At the r2SCAN+rVV10 level, the reaction BH2* → BH* + H* (decomposition of an adsorbed fragment; the group's H moves to a surface Si atom that is three or more bonds from its site, and its B atom bonds to a surface Si atom that is two bonds from its site) at the two atoms of one dimer (Si-BH2 and Si-H) on otherwise clean Si(001)-2×1 with one Ge atom in the nearest like top site not bonded to the site (2.36 nm² cell) (remark: a bare dimer is flat rather than buckled in some state; the surface rearranged as it relaxed) shows a d(H-Si) of the new bond, product of 1.49 Å and a d(B-Si) of the new bond, product of 2.00 Å.
According to r2SCAN+rVV10, the reaction SiH4(g) + Cl* → H* + SiH3Cl(g) (exchange with a surface group; the two bonds swap partners) at a surface Si atom that is rebonded to a step on Cl-terminated Si(001)-(2×1) stepped surface whose SB step edges are rebonded (4.73 nm² cell) has a d(H-Si) of the new bond, product of 1.49 Å.